DFT results

NbMo4Pt2Ru (P-4m2, #115) was studied in HSE, where its theoretical bandgap equals 0.00 eV.